WMoTe2S2, sheet; DFT-r2SCAN (remark: doubtful: it includes the strain energy of another functional's geometry); ΔE_mix vs. isostructural 2D WMoS4 and 2D WMoTe4 13.32 meV per atom
WMoTe3S, sheet; CHGNet 0.3.0 (machine-learned potential); ΔE_mix vs. isostructural 2D WMoS4 and 2D WMoTe4 35.33 meV per atom